Simulation summary

Compound & Symmetry & Functional & First-shell ⟨d⟩ at the Sn site [Å] \\
\hline
monoclinic LaSn$_2$Zn & P2$_1$/m, No. 11 & DFT (PBEsol) & 2.748 \\
monoclinic Cl$_4$H$_2$Sn$_2$ & P2$_1$/c, No. 14 & r2SCAN+D3(BJ) & 1.698 \\